Computed values

Task: estimate the transition-state theory on HSE06-D3(BJ)//r²SCAN+rVV10 result for the reaction O-[C4H12NSi]* + AlMe3 → O-AlMe2* + [C4H12NSi]Me (AlMe3 = trimethylaluminium) at a full inhibitor layer of bis(dimethylamino)dimethylsilane (bound by SiMe2(NMe2)2 + H* → SiC4H12N* + C2H7N; 2.1 per nm²), less one molecule per cell, on amorphous SiO2 with 4.1 OH per nm² (1.45 nm² cell, gas at 10 Pa) (remark: not checked against measurements; one patch of a glass that a learned potential made; the reference layer relaxed to a lower form; the slab has a lower form; with estimated vibrations).
Answer: log10 of the net rate per site in s⁻¹ at 150 °C, ignoring competing reactions -13.3, log10 of the net rate per site in s⁻¹ at 250 °C, ignoring competing reactions -10.6 and log10 of the net rate per site in s⁻¹ at 350 °C, ignoring competing reactions -8.9

Task: estimate the transition-state theory on optB88-vdW//r²SCAN+rVV10 result for the reaction AcOH → C2H3O* + O* + H* (in which further bonds part too; AcOH = acetic acid) on bare Mo(110) slab (surface cell area 1.12 nm², p = 10 Pa) (remark: r2SCAN+rVV10 missed its lab check on sticking probabilities; other bonds change too; the adsorbed molecule has a nearly broken bond).
Answer: log10 of the net rate per site in s⁻¹ at 150 °C, ignoring competing reactions 4.5, log10 of the net rate per site in s⁻¹ at 250 °C, ignoring competing reactions 4.5, log10 of the net rate per site in s⁻¹ at 350 °C, ignoring competing reactions 4.4 and log10 of the net rate per site in s⁻¹ at 450 °C, ignoring competing reactions 4.4

Task: estimate the transition-state theory on optB88-vdW//r²SCAN+rVV10 result for the reaction HfCl4 → HfCl3* + Cl* at a full inhibitor layer of aniline (bound by aniline → C6H6N* + ½ H2; 3.9 per nm²), less one molecule per cell, on bare Cu(100) slab (surface cell area 1.01 nm², p = 10 Pa) (remark: not checked against measurements; the product can fall back, so it assumes a further step that takes 1 s; with estimated vibrations).
Answer: log10 of the net rate per site in s⁻¹ at 150 °C, ignoring competing reactions -6.9, log10 of the net rate per site in s⁻¹ at 250 °C, ignoring competing reactions -5.4 and log10 of the net rate per site in s⁻¹ at 350 °C, ignoring competing reactions -4.4

Q: What does transition-state theory on r²SCAN+rVV10 give for the reaction Ru(tmm)(CO)3 → Ru(tmm)(CO)2* + CO* (Ru(tmm)(CO)3 = tricarbonyl(trimethylenemethane)ruthenium) at a full inhibitor layer of CF3COOH (bound by CF3COOH → C2O2F3* + ½ H2; 5.6 per nm²) on bare TiN(100) (1.78 nm² cell, gas at 10 Pa) (remark: not checked against measurements; from a constrained structure, not a true saddle; its electronic state is in doubt; the final products' energy is unknown; with estimated vibrations)?
A: The log10 of the net rate per site in s⁻¹ at 150 °C, ignoring competing reactions is -66.5, the log10 of the net rate per site in s⁻¹ at 250 °C, ignoring competing reactions is -54.3 and the log10 of the net rate per site in s⁻¹ at 350 °C, ignoring competing reactions is -45.9.